Relaxed structures from a DFT study of the reaction SiH3N(CH3)2* → SiH2N(CH3)2* + H* on Ni/Si-terminated NiSi(111) precovered with 2.6 Si per nm²

They can include metastable forms and reference structures, such as a clean host or a free molecule. Learned potentials proposed many of the starting structures, and made any amorphous part.

A slab (Ni42Si51), relaxed in rev-vdW-DF2 with the first 51 atoms held:
93
Lattice="12.2077 0 0 -3.6401 9.4845 0 0 0 27.5" pbc="T T F"
Si 10.925 0.632 6
Si 5.643 3.794 6
Si 0.36 6.955 6
Ni 10.224 2.833 6.214
Ni 4.942 5.995 6.214
Ni -0.341 9.156 6.214
Si 5.426 0.475 6.349
Si 0.144 3.637 6.349
Si 7.069 6.798 6.349
Si 1.746 1.488 6.425
Si 8.671 4.65 6.425
Si 3.389 7.811 6.425
Ni 3.874 2.291 6.56
Ni -1.409 5.453 6.56
Ni 5.516 8.614 6.56
Si 8.455 1.331 6.774
Si 3.172 4.492 6.774
Si -2.11 7.654 6.774
Ni 6.365 2.25 7.511
Ni 1.083 5.412 7.511
Ni 8.008 8.573 7.511
Ni -0.119 1.743 7.78
Ni 6.806 4.905 7.78
Ni 1.523 8.066 7.78
Si 9.998 2.662 8.517
Si 4.716 5.824 8.517
Si -0.567 8.985 8.517
Ni 2.372 1.702 8.731
Ni 9.297 4.863 8.731
Ni 4.015 8.025 8.731
Si 6.102 0.357 8.942
Si 4.499 2.505 8.866
Si 0.82 3.518 8.942
Si -0.783 5.667 8.866
Si 7.745 6.68 8.942
Si 6.142 8.828 8.866
Ni 8.229 1.16 9.077
Ni 2.947 4.321 9.077
Ni -2.336 7.483 9.077
Si 0.603 0.2 9.291
Si 7.528 3.361 9.291
Si 2.246 6.522 9.291
Ni 10.721 1.119 10.028
Ni 5.438 4.28 10.028
Ni 0.156 7.441 10.028
Ni 4.236 0.612 10.296
Ni -1.046 3.773 10.296
Ni 5.879 6.934 10.296
Si 2.147 1.531 11.033
Si 9.072 4.692 11.033
Si 3.789 7.854 11.033
Ni 6.743 0.564 11.227
Ni 1.46 3.725 11.226
Ni 8.385 6.887 11.226
Si 8.875 1.351 11.431
Si 5.191 2.381 11.434
Si 3.592 4.512 11.43
Si -0.092 5.543 11.434
Si -1.69 7.675 11.431
Si 6.834 8.704 11.434
Ni 0.388 0.018 11.608
Ni 7.313 3.179 11.608
Ni 2.031 6.341 11.609
Si -0.311 2.23 11.794
Si 6.614 5.391 11.793
Si 1.331 8.552 11.794
Ni 9.784 3.148 12.557
Ni 4.502 6.308 12.555
Ni -0.781 9.47 12.556
Ni 3.335 2.547 12.807
Ni -1.947 5.71 12.806
Ni 4.978 8.871 12.806
Si 6.56 0.322 13.547
Si 1.277 3.483 13.546
Si 8.201 6.646 13.546
Ni 5.728 2.45 13.718
Ni 0.447 5.612 13.718
Ni 7.37 8.775 13.719
Si 9.605 1.175 14.023
Ni -0.428 1.8 13.992
Si 7.886 2.904 13.997
Si 4.322 4.335 14.023
Ni 6.496 4.96 13.99
Si 2.605 6.066 13.995
Si -0.96 7.497 14.023
Ni 1.214 8.122 13.991
Si -2.678 9.226 13.996
Si 4.204 0.847 14.34
Si -1.077 4.009 14.339
Si 5.846 7.17 14.337
Si 2.034 1.666 14.885
Si 8.96 4.828 14.883
Si 3.676 7.99 14.887
